{"formula": "AlGa3InP4Sb", "sg": "Pm, monoclinic", "xc": "r2SCAN", "enthalpy of mixing ΔH_mix from the R3m end members In4AlP4Sb and Ga4AlP4Sb [meV per atom]": -1.389}